According to G0W0+BSE, AsPO4 [Cmcm] has a binding energy of the first direct exciton of 1.101 eV, a spectral position of the lowest-energy bright exciton of 5.051 eV and a n(589 nm) with excitonic effects of 1.926.

According to HSE06+BSE, coesite (silicon(IV) oxide) ((010) biaxial strain, ε = -1%) has a binding energy of the first direct exciton of 1.025 eV and a n(589 nm) with excitonic effects of 1.651. Experiment gives unstrained SiO2 (moganite, C2/c) a refractive index of 1.52 (at 589 nm, mean index). Experiment gives unstrained SiO2 (α-quartz, P3121) an exciton binding energy of 0.6 eV (single crystal, approximate, absorption edge minus first exciton peak).